GGA-PBEsol gives CrHfSi (Pnma) an E$_{f}$ of -0.63 eV atom⁻¹.
vdW-DF-cx gives TiZr$_{3}$Hf$_{4}$O$_{4}$ (Cm) (remark: doubtful: it includes the strain energy of another functional's geometry) an E$_{f}$ of -1.90 eV atom⁻¹.